Compound; Symmetry; System; Theory; Remark; Result; observed
ordered PbS0.75Se0.25; C2/m; -; r2SCAN; doubtful; reciprocal of the direction-averaged inverse hole effective mass 0.147 m0; -
HT-clinoenstatite MgO3Si; -; -; PW91; -; computed minimum direct energy gap 4.768 eV; MgO3Si (enstatite, Pbca): band gap = 8.8 eV (300 K, normal-incidence specular reflectance)
AgAsClNi; R3m; -; PBE; -; mean atomic volume 19 A^3/atom; -
CoTi; Pm-3m; -4.5% equibiaxial strain in (001), other strain components zero; PBEsol; not the ground state; "DOS within ~0.2 eV of E_F 1.174 states/eV per atom; average Fermi velocity 3.376 10⁵ m/s; E_strain 65.91 meV/atom; average in-plane normal stress (+ tensile, − compressive) -20.41 GPa"; -
PtS2; P-3m1; -1.5% uniaxial strain along [11-20], other dimensions held; PBE+D3(BJ); -; lowest zone-center optical phonon frequency (negative if imaginary) 294.7 1/cm; -
Ag2CsF6Rb; P4/mmm; ordered P4/mmm structure with 33% unlike-atom pairs; WC; doubtful: it includes the strain energy of another functional's geometry; energy difference ΔE with respect to the I422 ordered configuration -0.461 meV/atom; -
D022 Pt3V; -; uniaxial strain ε = -1% along [110]; PBEsol; -; computed band-gap energy 0.0 eV; -
IMn2P; R-3m; -; PBEsol; not the ground state; "DOS within ~0.2 eV of E_F 0.717 states/eV per atom; average Fermi velocity 2.460 10⁵ m/s; spin polarization near the Fermi level -30.78 %; maximum local spin moment 2.588 μ_B"; -